Relaxed structures from a DFT study of the aqueous cleavage of the Si-O bond of Si(OSiH3)3-OH (a cluster model of SiO2) by water (helped by NH4⁺); 3 further explicit waters

They can include metastable forms and fragments. Learned potentials proposed many of the starting structures.

The reactants' complex (22 H, 1 N, 8 O and 4 Si atoms, charge +1, singlet), relaxed in B3LYP-D4 in a continuum of water:
35
pbc="F F F"
Si -4.259 -0.612 -1.072
O -2.747 -0.645 -0.413
Si -1.195 -0.197 -0.397
O -0.876 0.924 -1.517
Si -0.849 2.525 -1.926
O -0.893 0.446 1.085
Si -1.719 0.633 2.52
O -0.275 -1.511 -0.638
O 1.798 1.348 1.15
N 2.81 -1.327 1.148
O 2.147 -1.208 -1.652
O 0.446 -2.79 1.748
O 2.522 1.455 -1.516
H -4.563 -1.946 -1.64
H -5.227 -0.288 0
H -4.314 0.416 -2.137
H -0.12 2.656 -3.205
H -0.177 3.305 -0.863
H -2.242 3.006 -2.088
H -0.778 1.27 3.466
H -2.148 -0.691 3.025
H -2.901 1.498 2.304
H 3.699 -1.558 1.601
H 0.839 1.152 1.195
H 1.947 2.082 1.766
H 2.043 -1.935 1.512
H 0.628 -1.409 -1.063
H 2.871 -1.472 0.125
H 2.563 -0.33 1.312
H 2.33 -1.597 -2.52
H 2.329 -0.233 -1.732
H 0.087 -2.478 0.888
H 0.482 -3.755 1.674
H 3.448 1.735 -1.581
H 2.297 1.531 -0.558

The products' complex (22 H, 1 N, 8 O and 4 Si atoms, charge +1, singlet), relaxed in B3LYP-D4 in a continuum of water:
35
pbc="F F F"
Si -2.863 2.431 2.451
O -2.163 1.449 1.327
Si -0.862 0.777 0.638
O -1.18 -0.823 0.455
Si -2.5 -1.831 0.606
O 0.442 0.967 1.572
Si 1.269 0.535 2.934
O 3.273 -0.47 0.199
O -1.332 0.239 -2.99
N 2.143 1.142 -1.824
O 1.159 -2.124 -0.504
O 0.994 -1.185 -3.084
O -0.53 1.441 -0.803
H -3.936 1.67 3.132
H -1.845 2.866 3.436
H -3.44 3.61 1.766
H -2.035 -3.187 0.247
H -2.991 -1.802 2.002
H -3.569 -1.386 -0.318
H 1.504 -0.927 2.937
H 2.553 1.268 2.942
H 0.471 0.908 4.126
H 4.112 -0.901 -0.023
H -0.555 -0.364 -3.106
H -2.095 -0.344 -2.856
H 1.251 1.481 -1.418
H 1.907 0.43 -2.539
H 2.698 0.67 -1.074
H 2.671 1.915 -2.24
H 1.162 -3.065 -0.274
H 0.338 -1.759 -0.114
H 2.581 -1.151 0.032
H 1.069 -1.67 -2.227
H -0.915 1.014 -1.63
H 1.214 -1.824 -3.779

An intermediate (22 H, 1 N, 8 O and 4 Si atoms, charge +1, singlet), relaxed in B3LYP-D4 in a continuum of water:
35
pbc="F F F"
Si -1.136 -2.957 -2.62
O -1.248 -1.568 -1.745
Si -0.363 -0.928 -0.478
O -1.545 0.455 -0.444
Si -2.903 0.579 -1.379
O 0.775 -2.249 -0.496
Si 2.363 -2.431 -0.808
O 0.888 0.178 -0.752
O 0.984 3.658 0.661
N 2.159 1.164 1.591
O -0.821 -1.291 1.112
O -1.15 2.242 1.261
O -0.305 0.556 3.019
H 0.151 -3.047 -3.352
H -1.301 -4.159 -1.767
H -2.241 -2.92 -3.609
H -3.565 1.839 -0.946
H -3.857 -0.534 -1.161
H -2.599 0.704 -2.825
H 2.741 -1.937 -2.159
H 2.686 -3.881 -0.743
H 3.213 -1.726 0.191
H 3.13 0.962 1.844
H 1.01 4.537 1.073
H 1.128 3.815 -0.287
H 1.881 0.652 0.728
H 2.028 2.172 1.401
H 0.576 1.071 -0.96
H 1.515 0.889 2.353
H -0.36 -2.085 1.422
H -0.367 2.818 0.989
H -1.319 1.518 0.508
H -0.853 1.698 2.069
H -0.74 0.415 3.874
H -0.553 -0.209 2.436

An intermediate (22 H, 1 N, 8 O and 4 Si atoms, charge +1, singlet), relaxed in B3LYP-D4 in a continuum of water:
35
pbc="F F F"
Si -0.895 1.837 1.733
O -0.396 0.578 0.77
Si 1.025 -0.3 0.865
O 1.843 0.872 1.804
Si 2.78 0.921 3.141
O 2.017 -0.208 -0.454
Si 3.208 0.845 -0.892
O 1.185 -1.487 2.014
O -2.479 -2.085 0.296
N -1.524 0.695 -1.902
O -4.018 -0.641 -1.521
O 0.248 -1.347 -2.907
O 0.087 -1.69 -0.211
H -0.782 1.488 3.167
H -2.32 2.054 1.389
H -0.139 3.078 1.448
H 1.999 0.612 4.367
H 3.328 2.295 3.266
H 3.914 -0.036 3.054
H 2.698 2.237 -0.936
H 4.364 0.774 0.035
H 3.651 0.445 -2.248
H 0.866 -2.365 1.764
H -0.891 -1.82 -0.025
H -3.065 -1.578 -0.312
H -0.919 0.072 -2.469
H -1.135 0.723 -0.941
H -2.486 0.298 -1.861
H -1.543 1.636 -2.305
H -4.768 -0.14 -1.161
H -4.391 -1.169 -2.245
H -0.084 -2.064 -3.471
H -2.708 -1.774 1.186
H 1.133 -1.139 -3.248
H 0.196 -1.615 -1.193
